Relaxed structures from a DFT study of a free-standing 1.14 nm thick (110) film of Cu (Fm-3m); 9 atomic layers, with 5.5 F atoms/nm² adsorbed in an ordered layer on the top face

They can include metastable forms, forms that only their symmetry keeps from distorting, and reference structures, such as a clean host or a free molecule. Many lattices were held, and may come from another functional.

A film (18 Cu and 1 F atoms), relaxed in PBEsol:
19
Lattice="2.5284 3.5756 0 -2.5284 3.5756 0 0 0 25.1" pbc="T T F"
Cu -2.519 3.581 7.612
Cu 0.01 3.581 7.613
Cu -1.246 1.791 8.746
Cu -1.246 5.369 8.746
Cu -2.488 3.581 10.06
Cu 0.038 3.581 10.058
Cu -1.21 1.788 11.295
Cu -1.21 5.373 11.295
Cu -2.454 3.58 12.576
Cu 0.065 3.58 12.576
Cu -1.185 1.79 13.816
Cu -1.185 5.371 13.816
Cu -2.451 3.58 15.104
Cu 0.096 3.58 15.105
Cu -1.175 1.827 16.329
Cu -1.174 5.333 16.329
Cu -2.415 3.58 17.582
Cu 0.07 3.58 17.581
F 1.354 3.582 19.006

A film (18 Cu and 1 F atoms), relaxed in PBEsol:
19
Lattice="2.5284 3.5756 0 -2.5284 3.5756 0 0 0 25.1" pbc="T T F"
Cu -0.01 0.057 7.566
Cu -0.011 3.632 7.567
Cu -1.276 1.846 8.7
Cu 1.253 1.843 8.7
Cu -0.013 0.057 10.013
Cu -0.01 3.633 10.013
Cu 1.252 1.843 11.249
Cu -1.277 1.852 11.25
Cu -0.019 0.063 12.53
Cu -0.01 3.639 12.53
Cu 1.247 1.849 13.769
Cu -1.281 1.856 13.77
Cu -0.012 0.069 15.058
Cu -0.028 3.645 15.059
Cu -1.286 1.828 16.285
Cu 1.242 1.895 16.283
Cu -0.045 0.072 17.536
Cu -0.002 3.646 17.536
F -1.288 3.717 18.959

A film (18 Cu and 1 F atoms), relaxed in r2SCAN:
19
Lattice="2.5284 3.5756 0 -2.5284 3.5756 0 0 0 25.1" pbc="T T F"
Cu -0.007 3.496 7.521
Cu -0.009 7.072 7.521
Cu -1.272 5.285 8.668
Cu 1.256 5.284 8.668
Cu -0.011 3.496 9.988
Cu -0.006 7.072 9.988
Cu -1.272 5.288 11.229
Cu 1.256 5.28 11.229
Cu -0.012 3.496 12.516
Cu -0.004 7.072 12.516
Cu -1.272 5.287 13.76
Cu 1.256 5.281 13.76
Cu 0 3.496 15.055
Cu -0.016 7.072 15.055
Cu -1.272 5.249 16.284
Cu 1.256 5.32 16.284
Cu -0.036 3.496 17.548
Cu 0.02 7.072 17.548
F 1.256 3.496 18.969

A film (18 Cu and 1 F atoms), relaxed in PBEsol:
19
Lattice="2.5284 3.5756 0 -2.5284 3.5756 0 0 0 25.1" pbc="T T F"
Cu -0.011 3.526 7.616
Cu -0.011 7.095 7.616
Cu -1.276 5.311 8.75
Cu 1.255 5.311 8.75
Cu -0.011 3.523 10.063
Cu -0.011 7.098 10.063
Cu -1.277 5.311 11.299
Cu 1.256 5.311 11.299
Cu -0.011 3.524 12.581
Cu -0.011 7.097 12.581
Cu -1.275 5.311 13.821
Cu 1.253 5.311 13.821
Cu -0.011 3.495 15.108
Cu -0.011 7.126 15.108
Cu -1.208 5.311 16.337
Cu 1.187 5.311 16.337
Cu -0.011 0.066 17.584
Cu -0.011 3.404 17.584
F -0.011 1.735 18.703

A film (18 Cu and 1 F atoms), relaxed in r2SCAN:
19
Lattice="2.5284 3.5756 0 -2.5284 3.5756 0 0 0 25.1" pbc="T T F"
Cu -0.011 3.524 7.578
Cu -0.011 7.098 7.578
Cu -1.276 5.311 8.723
Cu 1.254 5.311 8.723
Cu -0.011 3.523 10.046
Cu -0.011 7.098 10.046
Cu -1.277 5.311 11.289
Cu 1.255 5.311 11.289
Cu -0.011 3.525 12.58
Cu -0.011 7.096 12.58
Cu -1.275 5.311 13.826
Cu 1.253 5.311 13.826
Cu -0.011 3.495 15.125
Cu -0.011 7.126 15.125
Cu -1.206 5.311 16.355
Cu 1.184 5.311 16.355
Cu -0.011 0.067 17.618
Cu -0.011 3.402 17.618
F -0.011 1.735 18.743
